rev-vdW-DF2 run on cyclo[C(CC)CCC(CH₂)CHCH] surface species on ruthenium (10-15) finished: net charge of the adsorbed species by Bader analysis = -1.61 e, work function change upon adsorption at one adsorbate per 1.35 nm² = -0.36 eV, highest harmonic vibrational frequency of the adsorbate = 3068 cm⁻¹
r2SCAN+rVV10 run on hydroxylated monoclinic ZrO2(-111), with 4.5 bridging OH per nm², reaction O-H* + MoCl5 → O-MoCl4* + HCl at a full inhibitor layer of aniline (bound by aniline + OH* → C6H6N* + H2O; 2.3 per nm²), 1.33 nm² cell (remark: not checked against measurements; from a constrained structure, not a true saddle) finished: ETS relative to the separated reactants = -0.83 eV, energy barrier with respect to the adsorbed state = 1.31 eV, transition-state energy difference between the inhibited and uninhibited surfaces (inhibited − uninhibited, each at its best site) = 1.26 eV
optB88-vdW//rev-vdW-DF2 run on dissociation of adsorbed SiI into adsorbed I and adsorbed Si on the Si-terminated NiSi₂(111) surface (remark: not checked against measurements) finished: ΔrE for separately adsorbed species = -0.46 eV
HSE06 hybrid DFT run on zincite (OZn), Rh_{Zn} (remark: less sure for a partly filled d or f shell; a charge may not be stable; the host's gap may be too narrow) finished: double donor level (2+/+) above Ev = 1.01 eV, double donor level (2+/+) below Ec = 1.53 eV, donor level (+/0) above Ev = 1.20 eV, donor level (+/0) below Ec = 1.35 eV
ωB97M-V//r2SCAN+rVV10 run on fluorinated (-111)-oriented slab of monoclinic HfO₂ with 18.3 × 10¹⁴ fluorine atoms per cm², reaction Hf* + 4 F* + HI(g) → Hf vacancy + HfF3I(g) + HF(g) at a top Hf atom (originally bonded to already come out onto the surface, 6.3 Å from its site, and has 6 F), on a reconstructed surface, cell area 1.31 nm² (remark: r2SCAN+rVV10 missed its lab check on which materials etch; the surface has many rebuilt forms, and lower ones may exist; the surface is metastable, as it has a lower form) finished: overall reaction energy, normalized per atom removed = 3.27 eV
rev-vdW-DF2 run on Si-terminated RhSi(011) surface (MnP type, axes b < a < c) with adsorbed N atoms, surface cell area 1.58 nm² (remark: not checked against measurements; the surface itself rearranges; at best metastable in rev-vdW-DF2) finished: mean reaction energy per adsorbate for forming the adlayer from N₂(g), at 13.9 nm⁻² = 0.72 eV
rev-vdW-DF2//r2SCAN+rVV10 run on silicon (100) surface, 2×1 dimer reconstruction, with one hydrogen atom on each dimer atom, reaction PH3 → PH2* + H* (opening one of the surface's Si-Si bonds), 1.18 nm² supercell (remark: not checked against measurements) finished: E(adsorbed products) − E(separated reactants) = -0.30 eV
ωB97M-V//ωB97X-D3(BJ) run on the gas-phase dissociative electron attachment e⁻ + W(NtBu)2 → W(NtBu) + NtBu⁻ (remark: not checked against measurements; spin-contaminated) finished: 0 K thermochemical limit for the reaction = 4.92 eV
r2SCAN + T-matrix and Boltzmann transport run on alpha-Al₂O₃ in R-3c, no. 167, Ni_{Al}, +1 charge state, 1 × 10²⁰ defects per cm³, excluding scattering by free carriers, isotropic average (remark: this method missed its lab check on dopants that give free carriers) finished: lattice thermal conductivity κL at 300 K in the mass-only approximation for defect scattering = 36.0 W/m·K
DFT (PBEsol) run on Al- and W-codoped o-ZrO₂ (Pca2₁), Al at 6.25% and W at 3.12% of the cation sublattice, zero stress, one Zr₂₉Al₂WO₆₄ special quasirandom structure (SQS) (remark: not checked against measurements; uncertain, as one strain is very soft) finished: arithmetic mean of the Voigt and Reuss bulk moduli = 174 GPa, VRH shear modulus = 86 GPa
optB88-vdW//rev-vdW-DF2 run on the reaction MoOCl4* → MoOCl3* + Cl* on Mo(110) precovered with 3.6 C2H5 per nm², 1.12 nm² cell (remark: the same calculation in rev-vdW-DF2 missed its lab check on clean surfaces' barriers; the layer rearranges into a higher form than its reference, and a lower one may exist; an adsorbed state may be short-lived; it may split as it lands) finished: reaction barrier measured from the adsorbed reactant = 0.06 eV
r2SCAN on HSE06 geometries run on zinc-blende Si₀.₅Ge₀.₅, Siᵢ, an ordered alloy, charge -1, spin 1/2, about C1 symmetry, nucleus: Si with 1 Si at 2.35 Å and 3 Ge at 2.41 Å, 4.34 Å from the atom with the most spin (remark: the state is in doubt; probably depends on the cell's size; the isotropic part lacks core polarization) finished: Si-29 contact hyperfine constant = -108 MHz, axial spin-dipolar term b of the ²⁹Si A-tensor (A∥ = a_iso + 2b) = -2.69 MHz
r2SCAN+rVV10 run on AlN(10-10), with one F on each top Al and one H on each top N, after adsorbing 8.6 HF per nm², 0.93 nm² surface cell (remark: a rebuilt layer, which a real surface needn't reach) finished: Q_Bader (mean) of added H bound to 1 N = 0.42 e, mean length of the H-N bonds formed by added H with N coordination number 1 = 1.021 Å
r2SCAN meta-GGA run on β-Si3N4 in P63/m, Hf on Si's site next to Mg on Si's site, charge -2, C1 but nearly Cs symmetry, local vibrational mode: the 3rd highest of 4, mostly of atoms other than the defect's Mg (remark: may lie within the host's longitudinal optical band) finished: mode frequency (harmonic) = 1182 cm⁻¹, harmonic vibrational frequency with one ¹⁴N atom 1.93 Å from the defect's Mg replaced by ¹⁵N = 1157 cm⁻¹
r2SCAN+rVV10 run on unsupported (001) nanosheet comprising 6 cationic layers of orthorhombic Pca21-Hf₀.₅Zr₀.₅O₂, polar c axis, alternating Hf and Zr planes, 2 NH₃ adsorbed on each surface per 26 Å² cell, surfaces labeled by the as-cut polarization (remark: not checked against measurements; the film left that phase as it relaxed, and what it became depends on the search; sensitive to the arrangement of H; the k-mesh can miss a band edge) finished: ionization potential E_vac − E_VBM at the positively polarized surface = 3.79 eV, IP on the negative side of the polarization = 4.96 eV
ωB97M-V/SMD//B3LYP-D4 run on first intermediate in the aqueous cleavage of the Si-Si bond of SiF3-Si(SiH3)3 (a cluster model of silicon) by water, 3 further explicit waters, in pure water, associative path; at this point: adduct finished: Wiberg bond order between the central Si and the leaving Si = 0.85, net atomic charge of the silicon centre from intrinsic atomic orbitals = 1.70 e, leaving Si atom charge (IAO) = -0.29 e, Si-O Wiberg bond order (new bond) = 0.66
r2SCAN meta-GGA run on clean TaC(100), recoil ejection of C from the surface, 0.79 nm² slab at 0 K, outermost C launched along the outward normal, 5 bonds to substrate Ta finished: mean length of its C-Ta bonds to the surface (before the kick) = 2.25 Å, initial Bader charge of the C recoil atom = -1.82 e, mean partial charge from Bader analysis on the tantalum attached to it before momentum transfer = 1.86 e
RPBE//r2SCAN+rVV10 run on clean InP(110), reaction AsH3(g) → AsH2* + H* (dissociative adsorption; AsH2 goes to the In atom and H to the P atom) at two bonded surface atoms (bare In and bare P), 1.47 nm² cell (remark: not checked against measurements) finished: ΔE_ads of the pre-reaction complex (negative when bound) = -0.10 eV, ΔE_rxn (separated reactants → product) = -0.46 eV
HSE06-D3(BJ) run on NH₂-functionalized (101) face of α-cristobalite SiO₂ (4.9 groups/nm²), band of the twist of NH2 bonded to Hf and Si (the higher in wavenumber of 2 such; one mode per cell) at the reacting site after the step N-H* + HfCl4 → N-HfCl3* + HCl, cell area 1.6 nm² (remark: not checked against measurements; one of several forms of this termination; the product may have lower forms) finished: integrated IR absorption intensity per cell, polarised along the surface normal = 8.2 km/mol
r2SCAN+rVV10 run on beryllium-doped HfO₂ in the polar Pca2_1 phase, Be on 6.25% of cation sites with compensating V_O on 3.12% of O sites, no applied stress, Hf₃₀Be₂O₆₂ quasirandom supercell (one configuration), homogeneous reversal via polar-spacer layer interchange (remark: not checked against measurements) finished: energy difference between the reversed and initial states at fixed dopant positions = 7.0 meV per formula unit, half the switched polarization along c = 41.6 μC/cm2
RPBE run on RuAl in Pm-3m, V on Ru's site (remark: not checked against measurements) finished: defect formation energy relative to the lowest-energy V site at the Ru-rich limit where a native defect becomes spontaneous = 2.69 eV, defect formation energy relative to the lowest-energy V site at the Al-rich limit where a native defect becomes spontaneous = 0.61 eV, formation energy relative to the most stable V site, at the midpoint of the chemical potential range = 1.65 eV
r2SCAN+rVV10 run on Pt(111) (clean surface), reaction Mo(CO)6 → Mo(CO)5* + CO*, 1.07 nm² supercell (remark: its electronic state is in doubt) finished: transition-state Bader charge of the reacting Pt atom = 0.01 e, transition-state Bader charge of the reacting Mo atom = 1.39 e, transition-state Bader charge of the reacting C atom = 1.01 e
ωB97M-V//ωB97X-D3(BJ) run on polar dissociation of an isolated AlBrI₂ molecule to AlBrI⁺ and I⁻ by electron impact (remark: not checked against measurements) finished: 0 K thermochemical limit for the reaction = 7.71 eV
LAK on r2SCAN geometries run on amorphous InGaZnO₄ cooled from the melt at 270 K/ps, O atom (bonded to 1 In, 1 Ga and 2 Zn at 1.91 to 2.18 Å), quenched sample no. 7, free of defects (remark: such values missed their lab check; a learned potential made the glass) finished: C_Q(¹⁷O) = 1.95 MHz